Computed values

compound; symmetry; method; result
K8Ba3CdIr4O16; C2, #5; r2SCANh; "largest atomic magnetic moment 1.17 μB; magnetisation μ0M 0.00 T; energy of the lowest non-ferromagnetic order relative to the ferromagnetic state -5 meV per magnetic atom"
intermetallic VFe3Co4; R-3m, #166; r²SCAN; B0 203 GPa